Calculated properties

Rb2NaLuF6 (space group I4/m) was studied in PBEsol, where its CBM effective mass equals 0.49 mₑ.